{"compound": "Al2As5Ga2In", "space_group": "I-4m2", "system": "uniaxial [110] strain of -3%", "method": "GFN1-xTB (tight binding)", "remark": "without LO-TO splitting", "maximum zone-center phonon frequency (no LO-TO splitting) [1/cm]": 347}
{"compound": "Zr2Fe2Al", "space_group": "Immm", "system": "+3% uniaxial strain along [100]", "method": "HSE", "remark": "without LO-TO splitting", "maximum zone-center phonon frequency (no LO-TO splitting) [1/cm]": 324}